With PET-OMAD-S (machine-learned potential), we obtain for SiPSe3 (P21/c) a cell volume per atom of 23 Å3/atom.

Calculations on ordered Ta0.5Nb0.5N (Pmma) (uniaxial strain ∥ [010]: -1%) with DFT-r2SCAN yield a calculated E_g of 0.0 eV.

Calculations on NaFe2S4 (P2/m) with MACE-MPA-0 (machine-learned potential) yield a cell volume per atom of 18 Å3/atom.

With DFT-r2SCAN, we obtain for HfTiZr2O8 (P-42m) (remark: doubtful) a m_h* (harmonic average over directions) of 2.442 m_0.

With DFT-r2SCAN, we obtain for Ti2MoCo (P4/mmm) a density of states within about 0.2 eV of the Fermi energy of 0.984 states/eV per atom, an average Fermi velocity of 2.714 10⁵ m/s and a largest atomic spin magnetic moment of 0.000 μ_B.

Calculations on AlBP2 (Pmma) with revTPSS yield a calculated E_g of 0.0 eV.

With PBE+D3(BJ), we obtain for GaB3P4 (P-43m) a VRH Poisson's ratio of 0.186, an estimated Vickers hardness (empirical correlation) of 16.68 GPa, a polycrystalline longitudinal sound velocity of 9.108 km/s, an isotropic aggregate V_S of 5.657 km/s and a Debye characteristic temperature from elastic data of 777.9 K.

Calculations on BaSrHf2O6 (Pmm2) (uniaxial strain ∥ [001]: +2.4%) with DFT-PBE yield an E_strained − E_unstrained of 5.197 meV/atom and a uniaxial normal stress (compression negative) of 4.784 GPa.

Calculations on InAlGa2As2Sb2 (Pm) with DFT (LDA) yield an E_form of -0.2 eV atom⁻¹.

Calculations on ordered Cd0.5Mg0.5Te (P3m1) (at p = 1.5 GPa) with DFT-PBEsol yield a m_h* (harmonic average over directions) of 0.301 m_0.

Calculations on Ce2GaSb4As (I4mm) (-3.6% (001) biaxial strain) with DFT-r2SCAN yield a density of states within about 0.2 eV of the Fermi energy of 1.021 states/eV per atom, an E_strained − E_unstrained of 24.10 meV/atom and a direction-averaged in-plane stress σ_ip (positive for tension) of -4.517 GPa.

With PET-OMat-S (machine-learned potential), we obtain for ordered Ge0.125Si0.875 (P-4m2) an elastic constant C44 of 70.23 GPa, a VRH Poisson's ratio of 0.215, an estimated Vickers hardness (empirical correlation) of 8.873 GPa, a polycrystalline longitudinal sound velocity of 7.760 km/s, an isotropic aggregate V_S of 4.673 km/s and a Debye characteristic temperature from elastic data of 559.7 K.